DFT results

According to GGA-PBEsol, the (110) face of MgY5Sc4 (P4/mmm) (4.9 Å film) has a mean nearest-neighbor separation of 3.105 angstrom, a height difference between the highest and lowest nuclei in the film of 2.500 angstrom and a minimum atomic pair distance r_min of 3.044 angstrom. According to GGA-PBEsol, a (110) film of YAuAgIn (about 10 Å thick, with Cd for the outermost Ag) has a mean nearest-neighbor separation of 2.911 angstrom, a vertical distance between the top and bottom atoms of 8.726 angstrom and a distance from a substituted site to the nearest host atom in the film of 2.937 angstrom. At the r²SCAN level, the (0001) face of Ti3Mo2 (R-3m) (13.7 Å film) shows a mean nearest-neighbor separation of 2.614 angstrom, a height difference between the highest and lowest nuclei in the film of 12.45 angstrom and a minimum atomic pair distance r_min of 2.534 angstrom. According to r²SCAN, the (001) face of MgY6Ru5 (Immm) (7.2 Å film) has a mean nearest-neighbor separation of 2.890 angstrom, a height difference between the highest and lowest nuclei in the film of 5.142 angstrom and a minimum atomic pair distance r_min of 2.808 angstrom. At the GGA-PBEsol level, a slab cut parallel to the (10-11) plane of Fe3SnGe (about 8 Å thick (on the ordered crystal's own axes), with Os for the outermost Fe) shows a mean nearest-neighbor separation of 2.490 angstrom, a vertical distance between the top and bottom atoms of 7.658 angstrom and a distance from a substituted site to the nearest host atom in the film of 2.445 angstrom. According to HSE, the (001) face of Pb2PdCl6 (P21/c) (12.1 Å film) has a mean nearest-neighbor separation of 2.482 angstrom, a height difference between the highest and lowest nuclei in the film of 10.80 angstrom and a minimum atomic pair distance r_min of 2.301 angstrom. At the r²SCAN level, the (100) surface of RhNbO4 (I41md) (10.1 Å film) shows a mean nearest-neighbor separation of 1.925 angstrom, a height difference between the highest and lowest nuclei in the film of 9.473 angstrom and a minimum atomic pair distance r_min of 1.818 angstrom. At the r²SCAN level, the (100) face of Zr2IrZn (P21/m) (10.1 Å film) shows a mean nearest-neighbor separation of 2.733 angstrom, a height difference between the highest and lowest nuclei in the film of 9.095 angstrom and a minimum atomic pair distance r_min of 2.690 angstrom. At the r²SCAN level, the (11-20) face of Tl2CrF6 (P-3m1) (8.7 Å film) shows a mean nearest-neighbor separation of 2.028 angstrom, a height difference between the highest and lowest nuclei in the film of 8.222 angstrom and a minimum atomic pair distance r_min of 1.756 angstrom. According to HSE, the (10-10) face of GaF3 (R-3c) (5.8 Å film) has a mean nearest-neighbor separation of 1.778 angstrom, a height difference between the highest and lowest nuclei in the film of 6.692 angstrom and a minimum atomic pair distance r_min of 1.705 angstrom. At the r²SCAN level, the (001) face of B1 CdO (11.8 Å film) shows a mean nearest-neighbor separation of 2.357 angstrom, a height difference between the highest and lowest nuclei in the film of 9.467 angstrom and a minimum atomic pair distance r_min of 2.350 angstrom. According to r²SCAN, the (110) surface of Sr4AuGa (P4/mmm) (8.2 Å film) has a mean nearest-neighbor separation of 3.275 angstrom, a height difference between the highest and lowest nuclei in the film of 5.592 angstrom and a minimum atomic pair distance r_min of 3.150 angstrom. According to r²SCAN, the (11-20) face of TaSn2 (P6222) (3.6 Å film) has a mean nearest-neighbor separation of 2.740 angstrom, a height difference between the highest and lowest nuclei in the film of 3.272 angstrom and a minimum atomic pair distance r_min of 2.695 angstrom. At the r²SCAN level, the (110) face of HfPd5In4 (P4/mmm) (9.4 Å film) shows a mean nearest-neighbor separation of 2.753 angstrom, a height difference between the highest and lowest nuclei in the film of 7.397 angstrom and a minimum atomic pair distance r_min of 2.671 angstrom. At the GGA-PBEsol level, the (010) face of orthorhombic BaVS3 (22.8 Å film) shows a mean nearest-neighbor separation of 2.438 angstrom, a height difference between the highest and lowest nuclei in the film of 21.03 angstrom and a minimum atomic pair distance r_min of 2.184 angstrom. At the r²SCAN level, the (001) face of AlBiS2 (P2/c) (11.8 Å film) shows a mean nearest-neighbor separation of 2.433 angstrom, a height difference between the highest and lowest nuclei in the film of 10.35 angstrom and a minimum atomic pair distance r_min of 2.292 angstrom. According to r²SCAN, the (110) face of Ta3Au (P4/mmm) (4.8 Å film) has a mean nearest-neighbor separation of 2.685 angstrom, a height difference between the highest and lowest nuclei in the film of 2.445 angstrom and a minimum atomic pair distance r_min of 2.628 angstrom. At the GGA-PBEsol level, the (110) face of SnTe2 (Pa-3) (7.9 Å film) shows a mean nearest-neighbor separation of 2.842 angstrom, a height difference between the highest and lowest nuclei in the film of 6.488 angstrom and a minimum atomic pair distance r_min of 2.732 angstrom. According to GGA-PBEsol, the (11-20) surface of Fe3Ga2 (R-3m) (8.1 Å film) has a mean nearest-neighbor separation of 2.405 angstrom, a height difference between the highest and lowest nuclei in the film of 6.406 angstrom and a minimum atomic pair distance r_min of 2.362 angstrom. According to r²SCAN, the (11-20) face of Nb2CSb (R-3m) (11.4 Å film) has a mean nearest-neighbor separation of 2.361 angstrom, a height difference between the highest and lowest nuclei in the film of 10.41 angstrom and a minimum atomic pair distance r_min of 2.119 angstrom. At the r²SCAN level, the (001) face of Ti2Pd5 (C2/c) (7.1 Å film) shows a mean nearest-neighbor separation of 2.478 angstrom, a height difference between the highest and lowest nuclei in the film of 5.988 angstrom and a minimum atomic pair distance r_min of 2.394 angstrom. According to GGA-PBEsol, a slab cut parallel to the (110) plane of Fe4CoAl (about 8 Å thick, with Sn for the outermost Al) has a mean nearest-neighbor separation of 2.391 angstrom, a vertical distance between the top and bottom atoms of 7.188 angstrom and a distance from a substituted site to the nearest host atom in the film of 2.604 angstrom. According to r²SCAN, the (100) surface of V3Cu (Cmmm) (9.2 Å film) has a mean nearest-neighbor separation of 2.431 angstrom, a height difference between the highest and lowest nuclei in the film of 7.609 angstrom and a minimum atomic pair distance r_min of 2.407 angstrom. At the r²SCAN level, the (110) surface of Ru2NiCu (P4/mmm) (7.2 Å film) shows a mean nearest-neighbor separation of 2.476 angstrom, a height difference between the highest and lowest nuclei in the film of 5.417 angstrom and a minimum atomic pair distance r_min of 2.440 angstrom. According to r²SCAN, the (100) surface of HfTaNb (I4mm) (8.4 Å film) has a mean nearest-neighbor separation of 2.769 angstrom, a height difference between the highest and lowest nuclei in the film of 6.608 angstrom and a minimum atomic pair distance r_min of 2.640 angstrom. At the r²SCAN level, the (110) face of Fe3Co2 (P4/mmm) (7.9 Å film) shows a mean nearest-neighbor separation of 2.416 angstrom, a height difference between the highest and lowest nuclei in the film of 6.165 angstrom and a minimum atomic pair distance r_min of 2.383 angstrom. At the HSE06+D3 level, a freestanding sheet of SbSeCl (R-3m) (5 layers) shows a mean nearest-neighbor separation of 2.790 angstrom, a vertical distance between the top and bottom atoms of 28.41 angstrom and an average spacing between adjacent layers of 6.301 angstrom. According to HSE, the (11-20) face of InCdTiCl6 (P312) (9.9 Å film) has a mean nearest-neighbor separation of 2.462 angstrom, a height difference between the highest and lowest nuclei in the film of 9.887 angstrom and a minimum atomic pair distance r_min of 2.236 angstrom. According to HSE, the (11-20) face of Mg2Zn3S3Te2 (R3m) (4.1 Å film) has a mean nearest-neighbor separation of 2.348 angstrom, a height difference between the highest and lowest nuclei in the film of 2.922 angstrom and a minimum atomic pair distance r_min of 2.258 angstrom. At the GGA-PBEsol level, a slab cut parallel to the (111) plane of TiAl3 (about 11 Å thick, with Ir for the outermost Al) shows a mean nearest-neighbor separation of 2.604 angstrom, a vertical distance between the top and bottom atoms of 9.244 angstrom and a distance from a substituted site to the nearest host atom in the film of 2.523 angstrom. At the r²SCAN level, the (100) face of SrPt2GaAl (I-4m2) (8.4 Å film) shows a mean nearest-neighbor separation of 2.632 angstrom, a height difference between the highest and lowest nuclei in the film of 6.269 angstrom and a minimum atomic pair distance r_min of 2.462 angstrom. At the r²SCAN level, the (010) surface of V2FePt3 (Cmmm) (5.7 Å film) (remark: not the ground state) shows a mean nearest-neighbor separation of 2.706 angstrom, a height difference between the highest and lowest nuclei in the film of 3.906 angstrom and a minimum atomic pair distance r_min of 2.705 angstrom.